DFT results

## InPt$_7$Ca$_2$P$_3$ [I$\bar{4}$m2]
r²SCAN results
bare conduction-electron plasma energy E$_p$: 2.53 eV
smallest principal Drude plasma energy ħω_p: 1.13 eV
lowest-energy plasmon: 14.34 eV
plasmonic figure of merit −ε′/ε″ at 633 nm: 0.08
solar absorptance of an opaque sample: 44 %
luminous transmittance of a 10 nm thick film: 26 %

## La$_3$O$_4$Te [P4/mmm]
r²SCAN results
bare conduction-electron plasma energy E$_p$: 2.55 eV
smallest principal Drude plasma energy ħω_p: 0.12 eV
lowest-energy plasmon: 1.84 eV
transparency bandwidth above the plasmon resonance: 2.79 eV
solar absorptance of an opaque sample: 70 %
luminous transmittance of a 10 nm thick film: 96 %

## Zn$_7$Mg$_2$Ca$_3$ [R$\bar{3}$m]
r²SCAN results
bare conduction-electron plasma energy E$_p$: 5.36 eV
smallest principal Drude plasma energy ħω_p: 5.21 eV
lowest-energy plasmon: 11.84 eV
plasmonic figure of merit −ε′/ε″ at 633 nm: 1.1
solar absorptance of an opaque sample: 25 %
luminous transmittance of a 10 nm thick film: 30 %

## CaRhAsF [P4/nmm]
r²SCAN results
bare conduction-electron plasma energy E$_p$: 3.26 eV
smallest principal Drude plasma energy ħω_p: 0.25 eV
lowest-energy plasmon: 12.23 eV
solar absorptance of an opaque sample: 63 %
luminous transmittance of a 10 nm thick film: 44 %
width of the hyperbolic region: 0.52 eV

## Y4Au3In [P4/mmm]
r²SCAN results
bare conduction-electron plasma energy E$_p$: 3.99 eV
smallest principal Drude plasma energy ħω_p: 3.77 eV
lowest-energy plasmon: 12.00 eV
plasmonic figure of merit −ε′/ε″ at 633 nm: 0.06
solar absorptance of an opaque sample: 44 %
luminous transmittance of a 10 nm thick film: 39 %

## CuPd$_4$Sc$_3$ [R$\bar{3}$m]
r²SCAN results
bare conduction-electron plasma energy E$_p$: 5.29 eV
smallest principal Drude plasma energy ħω_p: 5.16 eV
lowest-energy plasmon: 10.50 eV
plasmonic figure of merit −ε′/ε″ at 633 nm: 0.16
solar absorptance of an opaque sample: 39 %
luminous transmittance of a 10 nm thick film: 44 %

## BiPtS [P213]
r²SCAN results
bare conduction-electron plasma energy E$_p$: 2.94 eV
lowest-energy plasmon: 18.59 eV
solar absorptance of an opaque sample: 51 %
luminous transmittance of a 10 nm thick film: 27 %
absorptive part ε$_2$ of the interband dielectric function averaged from 800 to 2500 nm: 25

## Pd$_5$Zr [C2/m]
r²SCAN results
bare conduction-electron plasma energy E$_p$: 4.19 eV
smallest principal Drude plasma energy ħω_p: 3.46 eV
lowest-energy plasmon: 8.84 eV
solar absorptance of an opaque sample: 41 %
luminous transmittance of a 10 nm thick film: 16 %
width of the hyperbolic region: 0.00 eV

## In$_2$Pt$_9$Pd [P4/mmm]
r²SCAN results
bare conduction-electron plasma energy E$_p$: 3.91 eV
smallest principal Drude plasma energy ħω_p: 3.35 eV
lowest-energy plasmon: 23.68 eV
plasmonic figure of merit −ε′/ε″ at 633 nm: 0.52
solar absorptance of an opaque sample: 31 %
luminous transmittance of a 10 nm thick film: 20 %

## La2Ir2Ga [C2/c]
r²SCAN results
bare conduction-electron plasma energy E$_p$: 2.27 eV
smallest principal Drude plasma energy ħω_p: 2.21 eV
lowest-energy plasmon: 12.60 eV
solar absorptance of an opaque sample: 45 %
luminous transmittance of a 10 nm thick film: 26 %
width of the hyperbolic region: 0.00 eV

## IrRhY$_2$Ge$_2$ [Pmc2$_1$]
r²SCAN results
bare conduction-electron plasma energy E$_p$: 2.74 eV
smallest principal Drude plasma energy ħω_p: 2.32 eV
lowest-energy plasmon: 16.65 eV
solar absorptance of an opaque sample: 52 %
luminous transmittance of a 10 nm thick film: 29 %
width of the hyperbolic region: 0.00 eV

## InZn$_2$Mg$_4$ [R$\bar{3}$m]
r²SCAN results
bare conduction-electron plasma energy E$_p$: 6.67 eV
lowest-energy plasmon: 11.26 eV
plasmonic figure of merit −ε′/ε″ at 633 nm: 1.2
solar absorptance of an opaque sample: 19 %
luminous transmittance of a 10 nm thick film: 17 %
width of the hyperbolic region: 0.00 eV

## Ga$_{16}$Ni$_3$Y$_4$ [P4/mmm]
r²SCAN results
bare conduction-electron plasma energy E$_p$: 3.62 eV
smallest principal Drude plasma energy ħω_p: 2.32 eV
lowest-energy plasmon: 14.65 eV
solar absorptance of an opaque sample: 36 %
luminous transmittance of a 10 nm thick film: 13 %
width of the hyperbolic region: 0.00 eV

## AuPd$_3$Mg [C2/c]
r²SCAN results
bare conduction-electron plasma energy E$_p$: 4.71 eV
smallest principal Drude plasma energy ħω_p: 3.75 eV
plasmonic figure of merit −ε′/ε″ at 633 nm: 0.38
solar absorptance of an opaque sample: 37 %
luminous transmittance of a 10 nm thick film: 26 %
width of the hyperbolic region: 0.00 eV

## Ga$_3$Au$_4$AgY$_2$ [P$\bar{4}$m2]
r²SCAN results
bare conduction-electron plasma energy E$_p$: 5.46 eV
smallest principal Drude plasma energy ħω_p: 4.49 eV
lowest-energy plasmon: 11.34 eV
plasmonic figure of merit −ε′/ε″ at 633 nm: 1.1
solar absorptance of an opaque sample: 32 %
luminous transmittance of a 10 nm thick film: 45 %

## NiCuZn4 [C2/m]
r²SCAN results
bare conduction-electron plasma energy E$_p$: 7.28 eV
smallest principal Drude plasma energy ħω_p: 6.57 eV
lowest-energy plasmon: 13.08 eV
plasmonic figure of merit −ε′/ε″ at 633 nm: 0.49
solar absorptance of an opaque sample: 29 %
luminous transmittance of a 10 nm thick film: 30 %